PBEsol ΔSCF on r2SCAN+rVV10 geometries predicts that a C atom (bonded to 3 H and C; C-C 1.54 Å) of intact adsorbed ZnEt2 on fluorinated monoclinic HfO2(001), with 7.6 bridging F per nm² (coverage 0.95 per nm²) (remark: its lab check passed, but had no case like this; one of several forms of this termination; the surface is metastable, as it has a lower form) has a core-level C 1s binding energy (from the vacuum level of the adsorbate-free surface, calibrated to one measured line) of 289.89 eV.

r2SCAN ΔSCF on r2SCAN+rVV10 geometries gives a C atom (in C2H6Al; bonded to 3 H and Al; one of 2 alike) of reacted AlMe3 (split into C2H6AlCl (with Cl from the slab, with no bond to the surface) and CH3 (on Si)) on α-cristobalite SiO2(101) with 4.9 Cl per nm² (coverage 0.61 per nm²) (remark: its lab check passed, but had no case like this; other products may be lower) a core-level C 1s binding energy (from the vacuum level of the adsorbate-free surface, calibrated to one measured line) of 289.02 eV.

PBEsol ΔSCF on r2SCAN+rVV10 geometries gives a C atom (bonded to H, N and 2 C; one of 2 alike) of intact adsorbed SiH3(NiPr2) on bare Ge(100), with buckled dimers (p(2×2)) (coverage 0.78 per nm²) (remark: its lab check passed, but had no case like this) a core-level C 1s binding energy (from the vacuum level of the adsorbate-free surface, calibrated to one measured line) of 291.01 eV.

HSE06 ΔSCF on r2SCAN+rVV10 geometries gives a C atom (bonded to 2 H, C and Zn; C-C 1.52 Å, C-Zn 2.07 Å) of intact adsorbed ZnEt2 on bare (101̄0)-oriented β-Si₃N₄ surface (adsorbed at an areal density of 0.76/nm²) (remark: its lab check passed, but had no case like this; at best metastable, as a reacted form is lower) a core-level C 1s binding energy (from the vacuum level of the adsorbate-free surface, calibrated to one measured line) of 289.69 eV.